Crystal & Symmetry & System & Functional & Remark & Result \\
\hline
As dangling bond backed by one each of As, Ga and In, with a SH group added, near the interface of Al$_{2}$O$_{3}$ on As-terminated In$_{0.5}$Ga$_{0.5}$As(001) & - & interface 2: In$_{0.5}$Ga$_{0.5}$As(001)/Al$_{2}$O$_{3}$, lower In$_{0.5}$Ga$_{0.5}$As face, As termination, 1.3 Å into In$_{0.5}$Ga$_{0.5}$As & TASK & one site in one model; a metastable level in HSE06; a lower structure may be missing; the passivant doesn't stay bonded at the defect; the defect moves or rebonds away from this site; its depth differs with its charge; the same calculation in HSE06 missed its lab check & transition level above valence band of In0.5Ga0.5As (-1/-2) 0.38 eV \\
reaction Zn(C2H5)2* → Zn(C2H5)* + C2H5* on Ir(111) precovered with 2.5 Me-amd per nm² & - & 1.61 nm² cell, Me-amd: N,N'-dimethylacetamidinate & harmonic transition-state theory on rev-vdW-DF2 & this method missed its lab check on clean surfaces' barriers; the saddle is mainly another motion than the bond's breaking; may be too fast, as any rise to the separated fragments isn't counted & log10 of the reaction probability per collision from the gas (300 °C, if the layer doesn't block it) 0.0 \\
gaseous BCl2(hmds) & - & name: (bis(trimethylsilyl)amino)dichloroborane & ωB97M-V//ωB97X-D3(BJ) & not checked against measurements & adiabatic ionization energy 8.54 eV \\
aqueous conversion of [Te(C2H3O2)(OH)3(H2O)] (distorted square pyramidal, singlet, ligand bound by 1 carboxyl O) to [Te(C2H3O2)(OH)3] (seesaw, singlet, ligand bound by 1 carboxyl O) & - & balanced by liquid water; ligand, in any protonation state: acetate & PBE0-D3(BJ)/SMD//B3LYP-D4 with no outer waters & not checked against measurements & standard Gibbs energy change at 25 °C -5.6 kJ/mol \\
clean Ru(0001) surface & - & band of the skeletal bend at CH bonded to two C and Ru (mixed with the skeletal bend at Ru bonded to five C and three Ru; bend of CH bonded to two C and Ru; the highest in wavenumber of 3 such; 2 modes per cell) at the reacting site after the step RuCp2 → Ru(C5H5)* + C5H5*, 1.0 nm² per periodic cell & rev-vdW-DF2 & such values missed their lab check in r2SCAN+rVV10; the product may have lower forms & harmonic wavenumber (intensity-weighted mean) 805 cm-1 \\
Rh & Fm$\bar{3}$m & cleavage along a (111) plane decorated with H interstitials, hydrogen sheet concentration 31.98/nm², equivalent to 2 in each primitive planar cell, neutral supercell, split at an interlayer distance of 2.19 Å & PBEsol on rescaled r2SCAN geometries & the guests' form in the crystal is probably only metastable & change in the relaxed work of separation per H atom (its segregation energy from the crystal to the new surface, negative if it embrittles) -0.72 eV; relative change in the relaxed work of separation (from the pure crystal's) -76.3 % \\
the reaction COOH* → CO* + OH* on Si/Ti-terminated Ti5Si3(0001) & - & - & rev-vdW-DF2 & not checked against measurements; the program warned about an electronic state & reaction energy (each species adsorbed separately) -2.24 eV \\
solid In2(tBu)4(C2H6NO)2 (C2H6NO has SMILES CN(C)[O-]) & - & molecular crystal, P$\bar{1}$ symmetry, primitive-cell Z = 2, hypothetical structure with the Ga analogue as template & rev-vdW-DF2 & the real compound may be bridged, and far less volatile & mean In-O bond length 2.193 Å; mean In-C bond length 2.235 Å; mean In-N bond length 2.346 Å; shortest intermolecular O-H contact 2.46 Å; shortest intermolecular H-H contact 2.23 Å; shortest intermolecular C-H contact 2.95 Å \\
a-GaZnO (Ga:Zn = 2:1) & - & Zn atom (bonded to 4 O at 1.86 to 2.17 Å), non-defective cell, melt-quench realization 5 & LAK on r2SCAN geometries & such values missed their lab check; a learned potential made the glass & quadrupole coupling C_Q of ⁶⁷Zn 36.2 MHz \\
gas-phase ligand exchange Al(CH3CH(CH3)O)(CH3)2 + SiCl(CH3)3 → Al(CH3CH(CH3)O)(CH3)Cl + Si(CH3)4 & - & - & transition-state theory with Eckart tunneling on ωB97M-V//ωB97X-D3(BJ) & not checked against measurements & log10 of the rate constant in cm³ molecule⁻¹ s⁻¹ (100 °C, high-pressure limit) -28.4; log10 of the rate constant in cm³ molecule⁻¹ s⁻¹ (200 °C, high-pressure limit) -25.9; log10 of the rate constant in cm³ molecule⁻¹ s⁻¹ (300 °C, high-pressure limit) -24.3; log10 of the rate constant in cm³ molecule⁻¹ s⁻¹ (400 °C, high-pressure limit) -23.1 \\
amorphous Ru$_{70}$Ta$_{30}$ with one added Ga atom & - & seeded in the largest open-volume sites and relaxed, site-averaged & r2SCAN & a learned potential made the glass & Bader charge of Ga (at rest) 0.06 e; Bader volume of Ga (at rest) 12.6 Å³; magnetic moment of Ga (at rest) 0 μB; distance from Ga to its nearest atom (at rest) 2.47 Å \\
MoSi2 & I4/mmm & P migration by the interstitial mechanism, on the way P takes a site of Si and pushes that atom out & PBEsol on rescaled r2SCAN geometries & not checked against measurements & migration barrier for diffusion in three dimensions (without zero-point energy) 1.59 eV; migration barrier for diffusion in three dimensions (with zero-point energy from r2SCAN) 1.58 eV \\
GaAs (gallium arsenide) & - & B–vacancy complex (B$_\text{Ga}$–V$_\text{Ga}$), charge -1, Cs symmetry, atom: the defect's B, with 4 As as neighbours & r2SCAN & - & single-atom (Einstein) wavenumber (stiffest axis, with all other atoms held) 484 cm-1; single-atom (Einstein) wavenumber (middle axis, with all other atoms held) 460 cm-1; single-atom (Einstein) wavenumber (softest axis, with all other atoms held) 456 cm-1 \\
a-InGaO (In:Ga = 3:1) & - & O atom (of a hydroxyl; neighbours In at 2.23 Å (which has 6 O), In at 2.24 Å (5 O), In at 2.35 Å (6 O); H at 1.027 Å; 1.03 Å from the defect) at interstitial H (charge -1; as a hydroxyl; nearest metals In at 2.3 Å, In at 2.4 Å, In at 2.7 Å, In at 2.9 Å and In at 2.9 Å) & r2SCAN & not checked against measurements; a learned potential made the glass; metals trap two of the electrons, and in HSE06 such forms are almost never as stable as charge +1; without the cell's charged background, about 0.2 eV higher per unit of positive charge; with the core hole its sign may differ & initial-state O 1s binding-energy shift (relative to its element's mean in the defect-free film) 0.25 eV; initial-state O 1s binding-energy shift (relative to the same atom without the defect) 0.56 eV \\
Sn-doped GaN (P63mc, 2.78% of N sites substituted, 1.2×10²¹ cm⁻³) & - & periodically repeated neutral dopants, lattice constants fixed at the undoped r2SCAN values, no SOC & TASK on r2SCAN geometries & not checked against measurements & band velocity relative to the undoped band's (corrected for the array's band folding, valence band, at the level that one hole per dopant would reach) 0.95; spectral weight kept by the unfolded band (valence band, at the level that one hole per dopant would reach) 71 %; share of the band on Sn (valence band, at the level that one hole per dopant would reach) 0.3 %; share of the band on the replaced atom before doping (valence band, at the level that one hole per dopant would reach) 2.1 % \\
second transition state in the aqueous cleavage of the Si-O bond of Si(CH3)2(OH)-OSi(OH)3 (a cluster model of a low-k organosilicate) by OH⁻ with N(CH3)4⁺ & - & 3 further explicit waters, etchant at 1 mol/L, its parts already together, associative path; at this point: Si-O breaks & ωB97M-V/SMD//B3LYP-D4 & - & Si-O Wiberg bond order (bond to the leaving group) 0.18; intrinsic atomic orbital charge on the central Si 1.68 e; intrinsic atomic orbital charge on the leaving O -1.06 e \\
tetragonal GeO$_{2}$ & - & Mo replacing Ge (Mo$_\text{Ge}$), charge +1, spin 1/2, about D2h symmetry, nucleus: O with 2 Ge at 1.89 to 1.94 Å and 1 Mo at 1.94 Å, 1.94 Å from the atom with the most spin, mean of 4 alike & HSE06 & - & principal ¹⁷O hyperfine value (smallest in size) -1.85 MHz; principal ¹⁷O hyperfine value (middle in size) 5.92 MHz; principal ¹⁷O hyperfine value (largest in size) 11.2 MHz; core-polarization part of the isotropic ¹⁷O hyperfine coupling -1.15 MHz \\
Ir-Al compound IrAl & Pm$\bar{3}$m & Fe replacing Ir (Fe$_\text{Ir}$) & r2SCAN & not checked against measurements; the ideal crystal is unstable in this method; may not be converged with the cell's size & solution energy (against bulk Fe and bulk Ir) 0.99 eV \\
hydroxylated monoclinic HfO2(-111), with 2.3 terminal OH and 2.3 bridging OH per nm² & - & surface Hf atom (bonded to 6 O, and to N of the adsorbate; 1.5 Å below the adsorbate-free surface's top heavy atom) beside the adsorbed product of the step O-H* + O-Zr(C5H5)(NMe2)2* → (O)2Zr(C5H5)(NMe2)* + HNMe2 (earlier: ZrCp(NMe2)3 binds at O-H and loses NMe2 as HNMe2), coverage 0.76 per nm² & HSE06 ΔSCF on r2SCAN+rVV10 geometries & its lab check passed, but had no case like this; its calibration, in a metal, may not carry over; the product may have lower forms; less sure for a transition metal in a compound & core-level Hf 4f7/2 binding energy (from the vacuum level of the adsorbate-free surface, calibrated to one measured line) 21.20 eV \\
AlN (aluminum nitride) & - & Cd replacing Al (Cd$_\text{Al}$), charge +1, spin 1, about C1 symmetry, nucleus: N with 3 Al at 1.85 to 1.90 Å and 1 Cd at 2.11 Å, 3.47 Å from the atom with the most spin & PBEsol on HSE06 geometries & - & isotropic ¹⁴N hyperfine coupling a 2.29 MHz; axial ¹⁴N hyperfine coupling b (A∥ = a + 2b) 5.02 MHz; quadrupole coupling eQVzz/h of ¹⁴N 2.41 MHz; net spin on the atom (in its Voronoi cell) 0.242 electrons \\
bromellite (BeO) & - & Be vacancy (V$_\text{Be}$), net magnetization 3 μB (q = +1), 2 μB (q = 0) & HISS & such values missed their lab check & vertical emission energy if radiative (electron capture at charge +1) 7.88 eV; vertical photoionization energy (electron release from charge 0) 10.43 eV; vertical emission energy if radiative (hole capture at charge 0) 0.41 eV; vertical photoionization energy (hole release from charge +1) 2.97 eV \\
gaseous SeH(SiMe3) & - & name: hydrido(trimethylsilyl)selenium & binary-encounter-Bethe (BEB) theory on G0W0 levels//ωB97X-D3(BJ) & not checked against measurements & electron-impact ionization rate coefficient (Maxwellian electrons, kT = 2 eV) 6.3e-16 m³/s; electron-impact ionization rate coefficient (Maxwellian electrons, kT = 3 eV) 4.7e-15 m³/s; electron-impact ionization rate coefficient (Maxwellian electrons, kT = 5 eV) 2.9e-14 m³/s; electron-impact ionization rate coefficient (Maxwellian electrons, kT = 10 eV) 1.4e-13 m³/s \\
an O vacancy near the interface of Hf0.5Zr0.5O2/SiO2 on Si(001) & - & 1.3 Å into the amorphous SiO2 from interface 4, the lower (001) face of Si against SiO2, at a site bonded to 2 Si & HSE06 & one site in one model; this method missed its lab check & effective correlation energy U (charge +1) -1.15 eV \\
α-cristobalite SiO$_{2}$(101) slab with 4.9 single Si–OH groups per square nanometer of surface & - & reaction O-AlEt2* + OH → O-AlEt(CH2CH2)* + H2O (hydrogen abstraction by a radical; following O-H* + AlEt3 → O-AlEt2* + C2H6; the grafted Al is bonded to one O and one OH of the surface), A$_{cell}$ = 1.63 nm² & HSE06-D3(BJ)//r2SCAN+rVV10 & not checked against measurements & reaction energy (from the separated reactants to the separated products) -0.95 eV; reaction energy (from the separated reactants to the adsorbed products, before desorption) -1.39 eV; desorption energy of the gaseous product 0.44 eV \\